Simulation summary

Ge diffusion along the Σ5 (210)[001] symmetric tilt grain boundary in fcc Ir was studied in RPBE (remark: the same calculation in r2SCAN missed its lab check), where its ΔE_seg (reference: most stable solute site in bulk Ir, negative = segregation favored) equals -1.15 eV.

F diffusion along the coincident-site Ir(111)/SiO₂(0001) heterointerface (O-terminated α-quartz SiO₂) (near-coincidence 13:4 cell, rotated through 13.9°, SiO₂ layer under -0.4% and -0.4% in-plane strain) was studied in DFT-r2SCAN (remark: this method missed its lab check; an idealized interface; metastable, as the host can rebuild around the defect; some host atoms leave their sites in the lowest form; the defect probably lies lower away from the interface), where its ΔE_seg (reference: most stable solute site in bulk Ir, negative = segregation favored) equals -4.00 eV.

Within RPBE, interfacial diffusion of H at the Ir(111)/TaN(0001) coincidence interface with Ta-terminated WC-type TaN (near-coincidence 16:13 cell, rotated through 13.9°, TaN layer under 2.7% and 2.7% in-plane strain) (remark: the same calculation in r2SCAN missed its lab check; an idealized interface) is found to have a ΔE_seg (reference: most stable solute site in bulk Ir, negative = segregation favored) of -1.16 eV.

N diffusion along the coincidence interface of Ir(111) with two sheets of graphene (commensurate 13:16 surface cells, θ = 13.9°, ε(graphene) = -0.5%, -0.5%) was studied in RPBE+D4 (remark: the same calculation in r2SCAN missed its lab check; an idealized interface), where its ΔE_seg (reference: most stable solute site in bulk Ir, negative = segregation favored) equals -3.23 eV.